BiTeBr (bismuth tellurobromide) (space group P3m1), (10-13) surface by r²SCAN+rVV10 => surface energy σ 0.33 J/m2
Li2BeTiO4 (space group I-42m), temperature: 300 by Boltzmann equation in PET-MAD, on a structure that the potential relaxed and DFT didn't => mean LTC at 300 K (phonon Boltzmann equation, machine-learned force field) 28.09 W/m-K, MLIP-BTE lattice thermal conductivity κ$_L$ in the best-conducting direction at 300 K 32.69 W/m-K, lattice thermal conductivity along the least conductive direction at 300 K (BTE, machine-learned potential) 18.89 W/m-K, anisotropy factor κ$_{lat}$(max)/κ$_{lat}$(min) at T = 300 K from the BTE with MLIP force constants 1.73, isotopically pure mean κ$_L$ at 300 K (MLIP, BTE) 29.03 W/m-K, mean relative phonon linewidth at 300 K (BTE, machine-learning potential) 0.68 %
Pb$_2$Sn$_2$Sb$_2$Te (space group R-3m) by r²SCAN => cell volume per atom 32.1 Å³/atom
Sc2Ti3B10 (space group P6/mmm), spin-orbit: if heavy by r²SCAN => r2SCAN square-wire resistivity ρ (w = 8 nm, T = 300 K, any SOC correction included) 23.4 μΩ·cm
Ti$_2$MnNi$_3$Sb$_3$ (space group Imm2) by r²SCAN => shear modulus of elasticity 67 GPa, elastic modulus 170 GPa
L12 PdCu$_3$(1 1 1) slab (space group Pm-3m) by GGA-PBEsol => workfunction 4.93 eV
β-cristobalite SiO2 (space group I-42d) by r²SCAN => crystal density 2.22 g/cm3, energy above the convex hull of competing phases 5 meV/atom; vs observed: SiO2 (phase not stated): density 2.65 g/cm³ (crystalline)
BaTe$_3$O$_8$(2 1 1) slab (space group P4$_2$/m) by r²SCAN+rVV10 => surface energy σ 0.82 J/m2